DFT-LDA predicts that In₂Se₃S₂ (Cm, no. 8) (remark: doubtful) has a hole effective mass (harmonic mean over directions) of 0.381 m_0. r²SCAN predicts that kesterite Cu₂ZnGeTe₄ has a formation enthalpy of -0.24 eV per atom. r²SCAN predicts that Te substituting for V in MgV2O4 (I41/amd) (1 in 8) (remark: doubtful: the cells may differ in a second way, such as a distortion that only some of them made, so their differences needn't come from the stated change) has an electronic density of states near the Fermi level (within about 0.4 eV) of 0.304 states/eV per atom. r²SCAN gives the (11-20) surface of Ta2VO6 (P-31m) (10.3 Å film) an ionization potential of 4.53 eV. SevenNet-0 (machine-learned potential) predicts that the neutral S vacancy (next to 3 Zr) in ZrMoS₂Te₂ (P3m1, no. 156) (24-atom supercell, referenced to the pure elements) (remark: doubtful: it includes the strain energy of another functional's geometry) has an E_form of 3.05 eV. r2SCAN+rVV10 predicts that Al substituting for Mo in a sheet of NbMoS4 (under +4% of biaxial strain in its plane, 16.7% Al) has an electronic density of states near the Fermi level (within about 0.4 eV) of 0.360 states/eV per atom. MACE-MPA-0 (machine-learned potential) predicts that the neutral Pt vacancy (next to 8 Pt and 4 Y) in YCrPt₆ (P4/mmm, no. 123) (32-atom supercell, referenced to the pure elements) has an E_form of 1.49 eV. GGA-PBEsol predicts that YScAs (P4/nmm, no. 129) has a V/N of 21.5 Å^3/atom. GGA-PBEsol gives SrCo₂N₂ (I4/mcm, no. 140) (remark: doubtful: the cell is unstable against strain in DFT) an elastic stiffness constant C11 of 244.2 GPa, an elastic stiffness constant C12 of 321.4 GPa, an elastic stiffness constant C13 of 28.61 GPa, an elastic stiffness constant C33 of 86.40 GPa and an elastic stiffness constant C44 of 12.17 GPa. BEEF-vdW predicts that BaSrRu2Ir2O12 (C2) (remark: doubtful: it includes the strain energy of another functional's geometry) has a formation enthalpy of -1.40 eV per atom. r²SCAN gives the neutral Zn vacancy (next to 4 Pd and 4 Zn) in TiPdZn₂ (F4̄3m, no. 216) (32 atoms per supercell) an electronic density of states near the Fermi level (within about 0.4 eV) of 0.517 states/eV per atom. SOGGA gives a Ni-for-Cu substitution in stannite Cu₂ZnGeS₄ (sublattice concentration 1/10) a net spin magnetization integrated over the cell of 0.960 Bohr magnetons and a max. atomic spin moment m_s of 0.529 Bohr magnetons. r2SCAN+rVV10 predicts that the neutral La vacancy (7-fold site) in La₅Sn₃Br (P6₃/mcm, no. 193) (36-atom supercell, referenced to the pure elements) has an E_form of 2.44 eV. BEEF-vdW predicts that the (100) facet of Ag₄Cu (C2/m, no. 12) (slab thickness = 9.4 Å) (remark: doubtful: the k-mesh, or the interpolation on it, may be too coarse) has a workfunction of 4.34 eV. GGA-PBEsol predicts that a Se-for-Sb substitution (site 6 of 7) in InGa₃Al₃Sb₇ (R3m, no. 160) (sublattice concentration 1/28) has a calculated energy gap between occupied and unoccupied states of 0.000 eV. r²SCAN predicts that ordered In₀.₂Ga₀.₈As (Cm, no. 8) has a V/N of 23.8 Å^3/atom.